Calculated properties

TcAs [P6̄m2] was studied in a learned potential, on a structure that the potential relaxed and DFT didn't, where its volume of the MLFF-optimized structure without DFT optimization equals 15.66 Å³/atom, its ΔEf with both energy and relaxation from an ML potential instead of DFT equals -0.112 eV/atom and its energy relative to competing phases from a machine-learning potential, on a geometry optimized with the potential but not with DFT equals 172 meV per atom.

Within HSE06, KNa(CN)₂ [R3̄m] is found to have a calculated smallest direct gap of 7.05 eV.

Within r²SCAN, AgPbF₃ [R3c] is found to have a V/N of 15.9 Å³/atom.

KMnP [P4/nmm] was studied in r²SCAN, where its net magnetic moment μ equals 0.00 μ_B/atom.

Within r2SCAN+rVV10, Sb₂O₂ICl [Cm] is found to have a V/N of 22.8 Å³/atom.

lithium aluminum tetrafluoride (LiAlF₄) [C222₁] was studied in r²SCAN, where its net magnetic moment μ equals 0.00 μ_B/atom.

Within r2SCAN+rVV10, Na₇Al₃O₈ [P1̄] is found to have a mass density of 2.71 g/cm3, a ΔE vs. competing phases of -10 meV per atom and a cohesive energy Ec of 4.73 eV/atom.

Pa₃Pt₂Cd₄ [P6̄2m] was studied in r²SCAN (remark: the magnetic order is undecided), where its net magnetic moment μ equals 0.00 μ_B/atom.

Within r2SCAN+rVV10, MgPb₂As₂ [P3̄m1] is found to have a formation energy per atom of -0.28 eV/atom.

Cs₂LiTl₂Cl₅ [I4̄m2] was studied in HSE06, where its calculated smallest direct gap equals 3.99 eV.

Nb₄WSnC₄ [P6̄m2] was studied in PBEsol, fully quasi-harmonic, where its full-QHA αV/3 at 300 K (PBEsol) equals 5.6 ppm/°C.

Within r²SCAN, BaPb₂P₂ [P3̄m1] is found to have a net magnetic moment μ of 0.00 μ_B/atom.

K2SrNb2O7 [I4/mmm] was studied in HSE06, where its calculated bandgap equals 2.95 eV.

thallium(I) metavanadate (TlVO₃) [R3̄] was studied in r2SCAN+rVV10, where its calculated smallest direct gap equals 2.00 eV.

Within r2SCAN+D4, Hg₂SbF₇ [Cmcm] is found to have a formation energy per atom of -2.09 eV/atom.

Within r²SCAN, AgTaOCl₄ [C2] is found to have an electronic part of the relative permittivity (εel) of 4.18.

Ba₃Zr₂Se₃S₄ [I4/mmm] was studied in r2SCAN+rVV10, where its calculated bandgap equals 0.70 eV.

Within r2SCAN+rVV10, Cs₂CaCl₄ [I4/mmm] is found to have a minimum optical vibrational frequency of 41 cm^-1 and a maximum phonon frequency ω_max of 331 cm^-1.

Within r2SCAN+rVV10, Li₂SrNi₂N₂ [Cmmm] is found to have a formation energy per atom of -0.54 eV/atom.

Within r2SCAN+rVV10, ZrO(C₄O₄) [P1] is found to have a minimum optical vibrational frequency of 89 cm^-1, a max. Gamma-point phonon frequency (incl. LO/TO splitting) of 1853 cm^-1, a total hyperbolic bandwidth of 751 cm^-1 and a wavenumber of the lowest infrared-active vibration of 89 cm^-1.

NaLi3PdH4 [I4mm] was studied in r²SCAN, where its calculated bandgap equals 0.00 eV.

Within r2SCAN+rVV10, CaGeI₄ [P2₁/m] is found to have a mass density of 4.54 g/cm3, a ΔE vs. competing phases of 4 meV per atom and a cohesive energy Ec of 3.09 eV/atom.

Within PBEsol, fully quasi-harmonic, ZrBeSi [I4₁md] is found to have a full-QHA αV/3 at 300 K (PBEsol) of 7.3 ppm/°C.

Within r²SCAN, Rb₄Ta₃SbO₁₂ [R3m] (remark: without LO-TO splitting) is found to have a top zone-centre optical mode of 847 cm^-1.